At the r2SCAN meta-GGA level, Ca on Zr's site next to Ti on Zr's site in monoclinic ZrO2 in P21/c (charge -2) (remark: such values missed their lab check) shows a ΔEB(O 1s) w.r.t. perfect bulk (initial-state approx., 1 atom, 4.2 Å from defect center) of -0.73 eV.

According to r2SCAN meta-GGA, the Ag_Ge defect in tetragonal germanium dioxide (net charge +1 e) (remark: such values missed their lab check) has an initial-state contribution to the O 1s XPS binding-energy shift from the pristine crystal, averaged over 6 atoms 2.0 Å from the defect centre of 0.98 eV, an initial-state contribution to the Ge 2p XPS binding-energy shift from the pristine crystal, averaged over 2 atoms 2.9 Å from the defect centre of 0.25 eV, an initial-state contribution to the O 1s XPS binding-energy shift from the pristine crystal, averaged over 4 atoms 3.3 Å from the defect centre of 0.31 eV, an initial-state contribution to the O 1s XPS binding-energy shift from the pristine crystal, averaged over 3 atoms 3.5 Å from the defect centre of 0.23 eV, a ΔEB(Ge 2p) w.r.t. perfect bulk (initial-state approx., 1 atom, 3.5 Å from defect center) of 0.28 eV and an initial-state contribution to the O 1s XPS binding-energy shift from the pristine crystal, averaged over 2 atoms 4.3 Å from the defect centre of 0.39 eV.

According to r2SCAN meta-GGA, a Ba_Hf-Ti_Hf pair in baddeleyite-type hafnium oxide (net charge -2 e) (remark: such values missed their lab check) has an O 1s BE(defective) − BE(pristine), initial state only, single atom, 4th highest value of 4 kinds of site at 3.4 Å from the defect centre of -1.25 eV, an initial-state ΔBE(O 1s) w.r.t. perfect crystal (one atom at r = 3.4 Å from defect center, 3rd highest value of 4 site types at this r) of -1.04 eV, an initial-state ΔEB(O 1s) w.r.t. perfect crystal (one atom at r = 3.4 Å from defect center, 2nd highest value of 4 site types at this r) of -0.93 eV, an initial-state O 1s core-level binding-energy shift relative to the perfect crystal (single atom 3.4 Å from the defect center, highest value among 4 inequivalent sites at that distance) of -0.30 eV, a ΔEB(O 1s) w.r.t. perfect bulk (initial-state approx., 1 atom, 3.8 Å from defect center) of -0.18 eV and a ΔEB(O 1s) w.r.t. perfect bulk (initial-state approx., 1 atom, 4.1 Å from defect center) of -0.79 eV.

At the r2SCAN meta-GGA level, a Li_Ga-Ti_Ga pair in monoclinic gallium oxide (Ga site (6 × O, 1.94–2.07 Å), q = -1) (remark: such values missed their lab check) shows a ΔEB(O 1s) w.r.t. perfect bulk (initial-state approx., 1 atom, 1.3 Å from defect center) of -0.13 eV, a ΔEB(O 1s) w.r.t. perfect bulk (initial-state approx., 1 atom, 1.5 Å from defect center) of -0.63 eV, a ΔEB(O 1s) w.r.t. perfect bulk (initial-state approx., 1 atom, 2.4 Å from defect center) of -1.26 eV, an initial-state O 1s BE shift vs. pristine bulk (one atom at 2.5 Å from the defect center, lower-valued of 2 distinct environments there) of -1.03 eV, an O 1s BE shift vs. defect-free bulk in the initial-state approximation (single atom 2.5 Å from the defect centre, higher-valued of 2 environments at this distance) of 0.04 eV and a ΔEB(O 1s) w.r.t. perfect bulk (initial-state approx., 1 atom, 2.6 Å from defect center) of -0.28 eV.

At the r2SCAN meta-GGA level, a La_Hf-Vac_O pair in HZO in Pc, monoclinic (polar orthorhombic phase, alternating Hf/Zr (001) layers, charge state +1, O site coordinated by 2 Hf (2.04–2.13 Å) and 1 Zr (2.17 Å)) (remark: such values missed their lab check) shows a ΔEB(O 1s) w.r.t. perfect bulk (initial-state approx., 1 atom, 3.7 Å from defect center) of 0.20 eV, an initial-state O 1s BE shift vs. pristine bulk (one atom at 4.8 Å from the defect center, lower-valued of 2 distinct environments there) of 0.34 eV and an initial-state O 1s core-level binding energy shift relative to the pristine crystal, averaged over 2 atoms at 4.8 Å from the defect center (higher value of 2 inequivalent site types at that distance) of 0.42 eV.